| compound | symmetry | system | method | remark | result |
|---|---|---|---|---|---|
| Hf4GePN2 | P-6m2 | (11-20) surface, 6.6 Å film | DFT-PBEsol | - | vacuum work function 3.76 eV |
| Al3CoRu2 | I4/mmm | iron atom occupying a cobalt lattice site (Fe_Co), 25% Fe substitution | PBEsol+SOC | - | total magnetic moment per cell 2.643 μB; maximum site-projected spin moment 2.106 μB; magnitude of the largest atomic orbital magnetic moment 0.088 μB |
| WSO2 | P4/mmm | - | PET-OMAD-S (machine-learned potential) | - | bulk modulus K 177 GPa |
| AlNbZrC | P-3m1 | - | MACE-MPA-0 (machine-learned potential) | - | volume per atom 15.9 Å³/atom |
| AuTlI6 | C2/m | (100) surface, film 21.6 angstroms in thickness | DFT-HSE06 | - | γ_surf 0.10 J m-2 |
| ZnTe | F-43m | Co substituting for Zn, 1 in 27 | DFT-r2SCAN | - | unit-cell edge length a 6.110 Å; ⟨dNN⟩ (dopant site, 4-fold coordination) 2.604 Å; lattice volume change on a per-atom basis -0.236 % |
| W2MoAl3N6 | P3m1 | neutral W vacancy (site 1 of 2), 48-atom cell, from the pure elements | DFT-HSE06 | doubtful: it includes the strain energy of another functional's geometry | defect formation energy 1.95 eV |
| La2TaN3O | Immm | neutral Ta interstitial, 35-atom cell, from the pure elements | DFT-r2SCAN | - | defect formation energy 4.33 eV |
| SiGe | P4122 | neutral Si-on-Ge antisite, 64-atom cell, Si-rich | TPSS | doubtful: it includes the strain energy of another functional's geometry | defect formation energy 0.02 eV |
| Mn2CaBaO5 | P4/mmm | - | DFT-PBEsol | not the ground state | electronic DOS in a window of about ±0.4 eV centered on the Fermi energy 0.286 states/eV per atom; degree of spin polarisation around EF 20.37 %; maximum site-projected spin moment 3.429 μB |
| PbGeTeO6 | P312 | (11-20) surface, film 5.1 angstroms in thickness | DFT-r2SCAN | - | conduction band minimum below the vacuum level 3.60 eV |
| stannite ZnCu2SiTe4 | - | carbon atom occupying a silicon lattice site (C_Si), 1 out of 5 | DFT-r2SCAN | - | energy of substitution 3.63 eV |
| BaScCuSe3 | Cmcm | - | DFT-r2SCAN | - | unit-cell edge length a 4.061 Å; unit-cell parameter b 13.93 Å; unit cell dimension c 10.25 Å |
| VCa6O8 | I4/mmm | neutral interstitial calcium (Ca_i), supercell size: 30 atoms, reference: pure elements | OFR2 | doubtful: it includes the strain energy of another functional's geometry | defect formation energy -2.19 eV |
| Ni3MnMg2 | P6_3/mmc | - | DFT-PBEsol | - | electronic DOS in a window of about ±0.4 eV centered on the Fermi energy 0.696 states/eV per atom; degree of spin polarisation around EF 14.28 %; isotropic shear modulus μ (Hill approximation) 67.60 GPa; Hill Young's modulus EH 171.8 GPa; C11 227.9 GPa; C12 78.56 GPa |
| Hg2PCl2 | C2/m | copper atom occupying a mercury lattice site (Cu_Hg) (next to 1 Cl and 1 P), 1 out of 12 | DFT-HSE06 | doubtful: it includes the strain energy of another functional's geometry | energy of substitution 0.59 eV |
| AgPdLa2Ge2 | P-6m2 | - | SevenNet-l3i5 (machine-learned potential) | - | min. optical phonon freq. at Γ (imag. as negative) -34.19 1/cm |
| ordered Mg0.5Cd0.25Zn0.25Se | I-42m | sulfur atom occupying a selenium lattice site (S_Se), 1 out of 16 | DFT-PBEsol | - | energy of substitution -0.29 eV |
| ordered GaP0.125As0.5Sb0.375 | Cm | neutral gallium vacancy defect (v_Ga) (site 5 of 8), 32-atom host supercell | DFT-PBEsol | - | calculated HOMO-LUMO gap 0.000 eV |
| Zn8S3Se4Te | Pm | - | DFT-r2SCAN | - | unit-cell edge length a 6.870 Å; unit-cell parameter b 3.971 Å; unit cell dimension c 13.03 Å |
| WMo3 | Fm-3m | Mn substituting for Mo (next to 8 Mo), 1 in 24 | SCAN+rVV10 | doubtful: the moment doesn't fit the electron count, so bands are partly filled on this k-mesh | calculated HOMO-LUMO gap 0.000 eV |
| melilite-type FeBa2Ge2O7 | - | - | vdW-DF-cx | - | maximum site-projected spin moment 3.576 μB |
| ordered Cs0.25Rb0.75GdSe2 | R-3m | - | PET-OMat-S (machine-learned potential) | - | C44 19.17 GPa; largest normal-mode wavenumber at the simulation cell's Brillouin-zone center 160.3 1/cm; enthalpy of mixing ΔH_mix from the R-3m end members RbGdSe2 and CsGdSe2 3.571 meV/atom; polycrystalline Poisson's ratio ν (Hill average) 0.255; vL (polycrystal) 3.387 km/s; transverse wave speed cT in a polycrystalline solid 1.943 km/s |
| Y3Sb | P1 | neutral yttrium vacancy defect (v_Y) (14-fold site), Y-rich case, periodic cell with 32 atoms | DFT-HSE06 | doubtful: it includes the strain energy of another functional's geometry | defect formation energy 2.16 eV |
| orthorhombic TlO4Cl | Pnma | (100) surface, film 9.3 angstroms in thickness | DFT-HSE06 | - | calculated VBM–CBM gap 6.25 eV |
| Rh3Cu4 | I4/mmm | - | DFT-r2SCAN | - | volume per atom 12.5 Å³/atom |
| PdPt2LaSi2 | P-3m1 | (10-10) surface, film 10.9 angstroms in thickness | DFT-r2SCAN | - | mean NN distance 2.507 Å; slab thickness between the outermost nuclei 9.601 Å; minimum nearest-neighbour distance 2.255 Å |
| PdCo6Fe | P3m1 | (11-20) surface, film 5.0 angstroms in thickness | DFT-PBEsol | - | mean NN distance 2.380 Å; slab thickness between the outermost nuclei 4.282 Å; minimum nearest-neighbour distance 2.333 Å |
| Pb2IrNaO6 | R3 | vanadium atom occupying a lead lattice site (site 1 of 2), 1 out of 6 | DFT-HSE06 | doubtful: it includes the strain energy of another functional's geometry | energy of substitution -5.13 eV |
| V5P3N | P6_3/mcm | - | BEEF-vdW | - | electronic DOS in a window of about ±0.4 eV centered on the Fermi energy 0.845 states/eV per atom |
| Pt2CoGe4 | C2/m | - | SevenNet-l3i5 (machine-learned potential) | - | formation energy -0.32 eV/atom |
| Co2La | P6/mmm | (11-20) surface, film 3.9 angstroms in thickness | DFT-PBEsol | - | mean NN distance 2.382 Å; slab thickness between the outermost nuclei 1.772 Å; minimum nearest-neighbour distance 2.104 Å |